Simulation summary

ZnEt2 adsorbed on TiN(111), with a full layer of F in the places of the next N, coverage 1.08 per nm², intact | r²SCAN+rVV10 (remark: not checked against measurements; an idealized termination) | E_ad (negative values indicate attraction to the surface) -0.47 eV
BCl3 on GaN(10-10) with every top Ga capped by one OH and every top N capped by one H, coverage 1.01 per nm², intact | rev-vdW-DF2//r²SCAN+rVV10 (remark: not checked against measurements; at best metastable, as a reacted form is lower in r2SCAN+rVV10; a bond of the surface opens) | E_ad (negative values indicate attraction to the surface) -1.54 eV
RuCp2 adsorbed on InP(100)-(2×2), ending in P dimers with one H each, coverage 0.72 per nm², intact | HSE06-D3//r²SCAN+rVV10 (remark: not checked against measurements) | E_ad (negative values indicate attraction to the surface) -0.84 eV
atomic I adsorbed on Ru(0001) precovered with 2.9 tmm per nm², 1.02 nm² cell, tmm: trimethylenemethane | rev-vdW-DF2 (remark: this method missed its lab check on clean surfaces) | adsorption energy, with more negative values meaning stronger binding -3.13 eV | ΔΔE_ads vs. clean surface (positive = weaker binding) 0.57 eV
adsorbed Al(CH3)2Cl on NiAl(110) (mixed Al/Ni termination, CH3 precoverage 7.5 nm⁻²), 0.94 nm² cell | RPBE//rev-vdW-DF2 (remark: the same calculation in rev-vdW-DF2 missed its lab check on clean surfaces; an adsorbed state may be short-lived; the layer has a lower arrangement that the search missed) | adsorption energy, with more negative values meaning stronger binding 0.25 eV
Al(C2H5)3* on Al-terminated RuAl(100) at a preadsorbed Cp coverage of 3.1 nm⁻², 1.61 nm² cell | RPBE//rev-vdW-DF2 (remark: the same calculation in rev-vdW-DF2 missed its lab check on clean surfaces) | adsorption energy, with more negative values meaning stronger binding 0.40 eV
Ta(NtBu)(NEt2)3 adsorbed on 4H-SiC(0001), with one H on each top Si atom, coverage 0.64 per nm², intact | RPBE-D3//r²SCAN+rVV10 (remark: not checked against measurements) | E_ad (negative values indicate attraction to the surface) -0.82 eV
H2 on the Al/Co-terminated (110) surface of CoAl at an initial Cl coverage of 7.7 atoms nm⁻², 0.91 nm² cell | r²SCAN+rVV10//rev-vdW-DF2 (remark: the same calculation in rev-vdW-DF2 missed its lab check on clean surfaces; it may split as it lands; the slab's lower magnetic state isn't used) | adsorption energy, with more negative values meaning stronger binding -0.06 eV